{"formula": "fluorinated rutile SnO2(110), with 9.3 F per nm²", "case": "ligand transfer F* + AlCl(CH3)2 → Cl* + AlF(CH3)2, which hands Cl to a top Sn atom (originally bonded to 5 O and 1 F), 1.29 nm² cell", "xc": "r²SCAN+rVV10", "remark": "a structure isn't fully relaxed; its electronic state is in doubt; other bonds change too; sensitive to the slab's thickness; the saddle covers only part of the step", "Bader charge of the reacting Sn atom at the transition state [e]": 2.55, "Bader charge of the reacting F atom at the transition state [e]": -0.88, "Bader charge of the reacting Al atom at the transition state [e]": 2.42, "Bader charge of the reacting Cl atom at the transition state [e]": -0.67}